Simulation summary

| Compound | Space group | System | Theory | Result |
|---|---|---|---|---|
| Nb$_{2}$Hf | P$\bar{6}$m2, No. 187 | - | HSE06 | bulk modulus 152 GPa |
| ZrHf$_{2}$SeTe$_{5}$ | P3m1, No. 156 | pressurized to 2 GPa | r2SCAN+rVV10 | calculated band gap 0.00 eV |